1. reaction Cu(hfac)(vtms)(g) + 1/2 chd(g) → Cu(s) + Hhfac(g) + vtms(g) + 1/2 C6H6(g), Hhfac: hexafluoroacetylacetone (enol), chd: 1,3-cyclohexadiene, hfac: hexafluoroacetylacetonate, vtms: vinyltrimethylsilane, SiC5H12: optB88-vdW//rev-vdW-DF2 (remark: this method missed its lab check, putting depositions too far uphill) ΔE_elec of reaction -0.04 eV, Gibbs free energy change at 200 °C for gaseous reactants and products each at 1 bar -0.92 eV, Gibbs free energy change at 300 °C for gaseous reactants and products each at 1 bar -1.09 eV, Gibbs free energy change at 400 °C for gaseous reactants and products each at 1 bar -1.26 eV
2. reaction 2 NiCp2(g) + 3/2 [AlCl3]2(g) + 13/2 H2(g) → Ni2Al3(s) + 4 CpH(g) + 9 HCl(g): rev-vdW-DF2 (remark: this method missed its lab check, putting depositions too far uphill) ΔE_elec of reaction 5.95 eV, Gibbs free energy change at 200 °C for gaseous reactants and products each at 1 bar 3.87 eV, Gibbs free energy change at 300 °C for gaseous reactants and products each at 1 bar 3.38 eV, Gibbs free energy change at 400 °C for gaseous reactants and products each at 1 bar 2.92 eV
3. the reaction Ti(C6H6)2(g) + 18 H2(g) → Ti(s) + 12 CH4(g): r2SCAN+rVV10//rev-vdW-DF2 (remark: this method missed its lab check, putting depositions too far uphill) ΔE_elec of reaction -14.31 eV, Gibbs free energy change at 200 °C for gaseous reactants and products each at 1 bar -8.29 eV, Gibbs free energy change at 300 °C for gaseous reactants and products each at 1 bar -7.62 eV, Gibbs free energy change at 400 °C for gaseous reactants and products each at 1 bar -6.88 eV
4. the reaction Mo((CH3)3CN)2(N(CH3)2)2(g) → Mo(s) + 4/3 (CH3)3CNH2(g) + 2/3 CH3C(CH2)CH3(g) + 2 CH3NCH2(g) + 1/3 N2(g): r2SCAN+rVV10//rev-vdW-DF2 (remark: this method missed its lab check, putting depositions too far uphill) ΔE_elec of reaction 2.02 eV, Gibbs free energy change at 200 °C for gaseous reactants and products each at 1 bar -0.68 eV, Gibbs free energy change at 300 °C for gaseous reactants and products each at 1 bar -1.19 eV, Gibbs free energy change at 400 °C for gaseous reactants and products each at 1 bar -1.70 eV